Calculations on Al2 B1 Ga1 P4 in R3m, rhombohedral (+2.4% biaxial strain in the (0001) plane) with M05-2X yield a computed lowest direct bandgap of 3.768 eV.

Calculations on Cs1 F6 Li1 Sn1 in P312, trigonal (on the lattice of CsLiTiF6) with HSE06+BSE yield a binding energy of the first direct exciton of 2.880 eV, an energy of the first bright exciton of 5.628 eV and a n_BSE(589 nm) of 1.516.

Calculations on SrY2F8 in C2/m (-1.5% uniaxial strain along [001], other dimensions held) with HSE06 yield a computed energy gap of 9.45 eV.

With PBEsol, we obtain for Al3 As4 In3 Sb2 in P3m1, trigonal (at 4 GPa) a volume of 25.9 A^3/atom.

Calculations on Hg1 Mg1 Te2 in Pmn2_1, orthorhombic (at 2 GPa) with HSE06 yield a volume of 33.0 A^3/atom.

Calculations on RbLiMgS2 in I-4m2 with MACE-MPA-0+D3(BJ) (machine-learned potential) yield a min. optical phonon freq. at Γ (imag. as negative) of 60.52 1/cm.

Calculations on Cd5 S3 Se2 in I-4m2, tetragonal with HSE06 yield a volume of 26.8 A^3/atom.

Calculations on As4 In5 Sb1 in R3m, rhombohedral (at 1.5 GPa) with r2SCAN0 yield a computed lowest direct bandgap of 0.812 eV.

With PBEsol, we obtain for NbFe4Au in F-43m (on the lattice of ZrFe4Au) a N(E) within ~0.2 eV of EF of 0.707 states/eV per atom, a spin polarization ratio near the Fermi energy of -20.25 % and a maximum spin magnetic moment on a single atom of 1.853 Bohr magnetons.

Calculations on Ge1 Mo1 Y1 in P4/nmm, tetragonal with PBEsol yield a heat of formation of -0.55 eV atom⁻¹.

Calculations on Mg3Ti4Al in P4/mmm with PBEsol (remark: without LO-TO splitting) yield a highest phonon wavenumber at q = 0 (without LO–TO splitting) of 309 1/cm.

With EAM (force field), we obtain for Al4 Au4 Ti3 Zr1 in C2/m, monoclinic (remark: doubtful: it relaxed to a cell whose proportions differ from the given one's by over 8%) a bulk modulus of 89 GPa.